Simulation summary

* a Ga vacancy near the interface of SiO2 on GaN(1-100), 3.4 Å into the GaN from interface 2, at a site bonded to 4 N: hybrid DFT (HSE06) (remark: one site in one model; a metastable level; a broken-symmetry spin state; this method missed its lab check) vertical charge transition level above the GaN VBM (charge +1 → 0) 1.14 eV, relaxation energy after the vertical transition from charge +1 to 0 0.40 eV, vertical charge transition level above the GaN VBM (charge 0 → +1) 0.35 eV, relaxation energy after the vertical transition from charge 0 to +1 0.39 eV, mass-weighted displacement ΔQ between charge states +1 and 0 1.8 amu^½ Å